With harmonic transition-state theory on optB88-vdW//rev-vdW-DF2, we obtain for the reaction Rh(Me-amd)(CO)* → Rh(Me-amd)* + CO* on Rh(111) (Me-amd: N,N'-dimethylacetamidinate) (remark: the same calculation in rev-vdW-DF2 missed its lab check on barriers; an earlier saddle may be higher) a log10(k<sub>f</sub>/s⁻¹) at 200 °C of 6.2, a log10(k<sub>f</sub>/s⁻¹) at 300 °C of 7.4, a log10(k<sub>f</sub>/s⁻¹) at 400 °C of 8.4 and a log10 k<sub>b</sub> (s⁻¹ per site, unit coverages) at 300 °C of 13.1. Calculations on the bond scission of adsorbed CHNH<sub>2</sub> that gives CNH<sub>2</sub>* and H* on molybdenum (110) with harmonic transition-state theory on r2SCAN+rVV10//rev-vdW-DF2 (remark: the same calculation in rev-vdW-DF2 missed its lab check on barriers) yield a log10(k<sub>f</sub>/s⁻¹) at 200 °C of 10.4, a log10(k<sub>f</sub>/s⁻¹) at 300 °C of 10.9, a log10(k<sub>f</sub>/s⁻¹) at 400 °C of 11.2 and a log10 k<sub>b</sub> (s⁻¹ per site, unit coverages) at 300 °C of 4.7. With harmonic transition-state theory on rev-vdW-DF2, we obtain for the reaction Ru(C2H5)Cp(CO)2* → Ru(cyclo[CCHCHCHCH])(C2H5)(CO)2* + H* on Ru(0001) precovered with 10.1 O per nm² (slab cell with a surface area of 1.59 nm²) (remark: this method missed its lab check on clean surfaces' barriers; may be too fast, as any rise to the separated fragments isn't counted) a log10(k<sub>f</sub>/s⁻¹) at 200 °C of 4.4, a log10(k<sub>f</sub>/s⁻¹) at 300 °C of 6.2 and a log10(k<sub>f</sub>/s⁻¹) at 400 °C of 7.5. Calculations on the reaction Ir(EtCp)(chd)* + O* → Ir(EtCp)* + cyclo[CH(O)CHCH2CH2CHCH]* on Ir(211) (chd: 1,3-cyclohexadiene) with harmonic transition-state theory on optB88-vdW//rev-vdW-DF2 (remark: the same calculation in rev-vdW-DF2 missed its lab check on barriers; the path may rise further; the barrier may be too low, as DFT didn't follow the whole path; a much lower path may exist; only an estimate, as no saddle converged) yield a log10 of the site-normalized forward rate constant in s⁻¹ at unit coverages, 200 °C of -14.4, a log10 of the site-normalized forward rate constant in s⁻¹ at unit coverages, 300 °C of -9.3, a log10 of the site-normalized forward rate constant in s⁻¹ at unit coverages, 400 °C of -5.8 and a log10 k<sub>b</sub> (s⁻¹ per site, unit coverages) at 300 °C of -8.4.